DFT results

Task: estimate the SevenNet-l3i5 (machine-learned potential) result for tetragonal CuGaOTe (P4/nmm, no. 129).
Answer: C11 94.35 GPa, C12 71.91 GPa, C13 30.72 GPa, C33 139.5 GPa and C44 -45.01 GPa

Task: estimate the PET-OMat-S (machine-learned potential) result for tetragonal LaWO₄ (I4₁/a, no. 88).
Answer: C11 110.9 GPa, C12 159.9 GPa, C13 55.33 GPa, C33 132.9 GPa and C44 23.03 GPa

Task: estimate the MACE-MPA-0 (machine-learned potential) result for rhombohedral ZnPb₄S₅ (R3̄m, no. 166).
Answer: C11 23.40 GPa, C12 91.26 GPa, C13 45.05 GPa, C33 85.09 GPa and C44 15.28 GPa

Q: What does SG4 give for rhombohedral Li₃AuS₂ (R32, no. 155)?
A: The C11 is 41.24 GPa, the C12 is 29.78 GPa, the C13 is 19.98 GPa, the C33 is 33.72 GPa and the C44 is -3.37 GPa.

Q: What does SevenNet-0 (machine-learned potential) give for trigonal Co₆IrGe₄ (P3m1, no. 156)?
A: The C11 is 176.7 GPa, the C12 is 155.6 GPa, the C13 is 99.19 GPa, the C33 is 166.0 GPa and the C44 is 11.66 GPa.

Task: estimate the DFT-PBEsol result for tetragonal AgCd₅ (I4/mcm, no. 140) (remark: doubtful: the cell is unstable against strain in DFT).
Answer: C11 60.82 GPa, C12 78.26 GPa, C13 40.91 GPa, C33 141.2 GPa and C44 23.26 GPa

Task: estimate the MACE-MPA-0 (machine-learned potential) result for tetragonal MnPt₅Ga₄ (P4/mmm, no. 123).
Answer: C11 181.2 GPa, C12 194.5 GPa, C13 145.3 GPa, C33 282.9 GPa and C44 29.39 GPa

Task: estimate the DFT-r2SCAN result for cubic Ag₂Se (Pn3̄m, no. 224).
Answer: C11 41.19 GPa, C12 41.94 GPa and C44 -1.56 GPa

Task: estimate the SevenNet-0 (machine-learned potential) result for rhombohedral CoCu₂In₄ (R3̄m, no. 166).
Answer: C11 67.91 GPa, C12 82.07 GPa, C13 67.66 GPa, C33 99.58 GPa and C44 -35.75 GPa

Task: estimate the SevenNet-l3i5 (machine-learned potential) result for trigonal BaTiS₃ (P3m1, no. 156).
Answer: C11 41.61 GPa, C12 66.08 GPa, C13 33.33 GPa, C33 41.34 GPa and C44 27.50 GPa

Q: What does GFN1-xTB (tight binding) give for Ti3MoN4 (R-3m)?
A: The C11 is 228.4 GPa, the C12 is 127.3 GPa, the C13 is 95.24 GPa, the C33 is 189.3 GPa and the C44 is -154.8 GPa.

Task: estimate the DFT-PBEsol result for tetragonal InSbSe₂ (P4/mmm, no. 123) (remark: doubtful: the cell is unstable against strain in DFT).
Answer: C11 65.98 GPa, C12 72.74 GPa, C13 46.08 GPa, C33 96.89 GPa and C44 7.51 GPa

Task: estimate the MACE-MPA-0 (machine-learned potential) result for rhombohedral SnCdZn₅O₇ (R3m, no. 160).
Answer: C11 95.61 GPa, C12 142.1 GPa, C13 74.39 GPa, C33 203.7 GPa and C44 -62.83 GPa

Q: What does SevenNet-0 (machine-learned potential) give for rhombohedral Pb₃HgSe₂Te₂ (R3̄m, no. 166)?
A: The C11 is -340.2 GPa, the C12 is 421.5 GPa, the C13 is 33.18 GPa, the C33 is 58.93 GPa and the C44 is -398.4 GPa.

Task: estimate the DFT-r2SCAN result for CoNi2Al3 (P4/mmm) (on the lattice of CoNi2Ga3) (remark: doubtful: two programs disagree under PBEsol).
Answer: C11 277.0 GPa, C33 214.6 GPa, isotropic Poisson ratio (VRH) 0.262 and polycrystalline P-wave velocity 7.005 km/s

Task: estimate the GAM result for NbPt (Pm-3m) (remark: doubtful: the cell is unstable against strain in DFT).
Answer: C11 99.69 GPa, C12 251.3 GPa and C44 73.03 GPa

Task: estimate the MACE-MPA-0+D3(BJ) (machine-learned potential) result for tetragonal Cs₄CrSe₄ (I4̄2m, no. 121).
Answer: C11 22.21 GPa, C12 8.70 GPa, C13 6.11 GPa, C33 33.23 GPa and C44 -0.03 GPa

Q: What does DFT-HSE06 give for tetragonal Nb₇Mo (I4/mmm, no. 139) (remark: doubtful: the k-mesh, or the interpolation on it, may be too coarse)?
A: The C11 is 196.5 GPa, the C12 is 232.4 GPa and the C44 is -7.55 GPa.

Task: estimate the rVV10 result for tetragonal Sn₂ZnS₃ (I4/mmm, no. 139) (remark: doubtful: the cell is unstable against strain in DFT).
Answer: C11 68.90 GPa, C12 32.09 GPa, C13 18.35 GPa, C33 73.24 GPa and C44 -16.71 GPa

Task: estimate the PET-OMat-S (machine-learned potential) result for cubic AgInSn (F4̄3m, no. 216).
Answer: C11 32.98 GPa, C12 40.73 GPa and C44 -13.32 GPa

Q: What does DFT-PBEsol give for tetragonal Sr₂STe (P4/nmm, no. 129) (remark: doubtful: the cell is unstable against strain in DFT)?
A: The C11 is -100.6 GPa, the C12 is 171.5 GPa, the C13 is 18.86 GPa, the C33 is 51.92 GPa and the C44 is 1.81 GPa.

Q: What does SevenNet-l3i5 (machine-learned potential) give for rhombohedral Ru₃Ge₄ (R3̄m, no. 166)?
A: The C11 is 118.4 GPa, the C12 is 179.9 GPa, the C13 is 170.9 GPa, the C33 is 275.6 GPa and the C44 is 73.45 GPa.

Q: What does DFT-PBEsol give for CsAuC2 (P42/mmc)?
A: The C11 is 189.7 GPa, the C12 is 2.80 GPa, the C13 is 5.96 GPa, the C33 is 13.48 GPa and the C44 is 0.90 GPa.

Q: What does MACE-MPA-0 (machine-learned potential) give for rhombohedral Ba₂SrRuSe₆ (R3̄, no. 148)?
A: The C11 is 70.97 GPa, the C12 is 43.86 GPa, the C13 is 25.86 GPa, the C33 is 34.05 GPa and the C44 is 7.79 GPa.

Task: estimate the PET-OMAD-S (machine-learned potential) result for SrLaRu2Pb2 (P4mm).
Answer: C11 105.8 GPa, C12 50.77 GPa, C13 26.95 GPa, C33 72.63 GPa and C44 -2.26 GPa

Task: estimate the DFT-PBEsol result for tetragonal Co₃Ni₅ (P4/mmm, no. 123).
Answer: C11 448.4 GPa, C12 85.17 GPa, C13 178.1 GPa, C33 342.7 GPa, C44 162.4 GPa and isotropic Poisson ratio (VRH) 0.280

Task: estimate the MACE-MPA-0 (machine-learned potential) result for cubic TaPt₃ (Fm3̄m, no. 225).
Answer: C11 141.7 GPa, C12 270.5 GPa and C44 130.8 GPa

Task: estimate the DFT-PBEsol result for tetragonal MgPbHg₂Te₄ (I4̄2m, no. 121).
Answer: C11 41.78 GPa, C12 33.40 GPa, C13 31.58 GPa, C33 42.96 GPa and C44 -1.48 GPa

Q: What does PET-OMAD-S (machine-learned potential) give for AuZn2Ge (P4/mmm) (remark: doubtful: the cell is unstable against strain in DFT)?
A: The C11 is 87.20 GPa, the C12 is 101.9 GPa, the C13 is 86.53 GPa, the C33 is 167.7 GPa and the C44 is 19.35 GPa.

Task: estimate the DFT-PBEsol result for RhPdBi (P4/nmm) (remark: doubtful: the cell is unstable against strain in DFT).
Answer: C11 174.4 GPa, C12 106.7 GPa, C13 107.3 GPa, C33 236.9 GPa and C44 -22.53 GPa

Task: estimate the SG4 result for TaNi (Pm-3m) (remark: doubtful: the cell is unstable against strain in DFT).
Answer: C11 209.0 GPa, C12 239.7 GPa and C44 36.73 GPa

Q: What does DFT-r2SCAN give for tetragonal Cs₂I₃BrF₂ (I4mm, no. 107)?
A: The C11 is 17.70 GPa, the C12 is 9.13 GPa, the C13 is 6.88 GPa, the C33 is 50.23 GPa and the C44 is -0.16 GPa.